Calculated properties

[r2SCAN, for the best-conducting or the mean polarisation] orthorhombic Sc2SiSe (space group Cmcm) (remark: above a zero of ε1 at 1.69 eV that is too damped to count): energy ħω_pl of the lowest plasma resonance (highest-conductivity or mean polarisation) = 17.71 eV
[DFT (r2SCAN)] Sr18NiTi6Ge2O36 (space group Fmmm): shear modulus μ = 82 GPa, modulus of elasticity in tension = 204 GPa